Calculated properties

Within r²SCAN, NbVFeAl5 (I4mm) is found to have a K_0 of 137 GPa.